{"formula": "Na1 Sn5", "sg": "No. 113", "case": "r2SCAN-relaxed structure", "xc": "HSE06 + Boltzmann transport with a constant mean free path", "remark": "not checked against measurements", "transverse orbital magnetoresistance Δρ/ρ (averaged over three axes, with field times mean free path at 100 T nm) [%]": 3.5, "transverse orbital magnetoresistance Δρ/ρ (averaged over three axes, with field times mean free path at 1000 T nm) [%]": 150, "longitudinal orbital magnetoresistance Δρ/ρ (averaged over three axes, with field times mean free path at 100 T nm) [%]": 0.93, "longitudinal orbital magnetoresistance Δρ/ρ (averaged over three axes, with field times mean free path at 1000 T nm) [%]": 13}
{"formula": "amorphous GaZnO_x (Ga/Zn = 1/1)", "case": "Zn atom (bonded to 4 O; 3.71 Å from the defect) at an O vacancy holding one H (charge +1; as H on metal; the missing O was bonded to 2 Ga and 1 Zn; nearest metals Zn at 1.9 Å, Ga at 2.1 Å, Ga at 2.2 Å, Ga at 3.2 Å and Zn at 3.2 Å)", "xc": "r²SCAN", "remark": "not checked against measurements; a learned potential made the glass; without the cell's charged background, about 0.2 eV higher per unit of positive charge; with the core hole its sign may differ", "initial-state Zn 1s binding-energy shift (relative to its element's mean in the defect-free film) [eV]": -0.14, "initial-state Zn 1s binding-energy shift (relative to the same atom without the defect) [eV]": 0.20}